First-principles data

Compound & Case & Method & Remark & Result & measured \\
\hline
Ti$_{2}$AlC(0001)/InAs(110) & - & r²SCAN+rVV10 with HSE06 band edges & this method failed a lab check: a barrier's change between two metals on one substrate & φ$_{Bn}$ -0.60 eV; φ$_{Bp}$ 0.89 eV & - \\
Cu$_{3}$Sn(100)/CuGaTe$_{2}$(110) & - & r²SCAN+rVV10 with HSE06 band edges & this method failed a lab check: a barrier's change between two metals on one substrate & φ$_{Bn}$ 0.66 eV; φ$_{Bp}$ 0.54 eV & - \\
Si(001)/CoSi$_{2}$(001) heterointerface of the sevenfold type with Al atoms occupying Si sites & 1.69×10¹⁴ cm⁻² & r2SCAN & another sort of site lies lower; an idealized interface; this method failed its lab check & n-type SBH 0.51 eV; Φ$_{Bp}$ 0.26 eV & - \\
Ta$_{0.6}$Al$_{0.4}$O$_{2.1}$/GaN & - & r²SCAN with hybrid band edges & a learned potential made the glass; this method failed a lab check: barrier for electrons & conduction-edge offset (barrier for electrons) 1.794 eV & - \\
Co$_{2}$Si(100)/AlP(110) & - & r²SCAN+rVV10 with HSE06 band edges & this method failed a lab check: a barrier's change between two metals on one substrate & φ$_{Bn}$ 0.90 eV; φ$_{Bp}$ 1.36 eV & - \\
InP(110) contacted by Tl & - & r²SCAN with HSE06 band edges & this method failed a lab check: a barrier's change between two contacts on one III–V crystal; this method failed a lab check: a barrier's change between two nitrides or other such compounds on Si or Ge & φ$_{Bn}$ 0.37 eV; φ$_{Bp}$ 0.96 eV & - \\
Si(111) contacted by VSi$_{2}$ & - & r²SCAN with HSE06 band edges & this method failed its lab check & φ$_{Bn}$ 0.55 eV; φ$_{Bp}$ 0.57 eV & VSi2 on Si: Schottky barrier for electrons = 0.65 eV (n-type) \\
NdSb(100)/RbAu(100) & - & r²SCAN+rVV10 with HSE06 band edges & this method failed a lab check: a barrier's change between two metals on one substrate; 4f levels left out & φ$_{Bn}$ -0.08 eV; φ$_{Bp}$ 0.26 eV & - \\